Calculated properties

tetragonal N5Nb2Ta2Ti (No. 139) by PET-OMAD-S (machine-learned potential) → elastic constant C44 99.44 GPa
chalcopyrite ZnSiAs2 (I-42d), -1% biaxial strain in the (100) plane by PBEsol → lowest optical phonon at the zone centre (negative if imaginary) 68.43 cm⁻¹
MgHgBi (F-43m) by PBE (remark: doubtful; without LO-TO splitting) → highest zone-center phonon 173 cm-1
monoclinic CoSi4Ti3 (No. 6) by PBEsol → volume 14 Å³/atom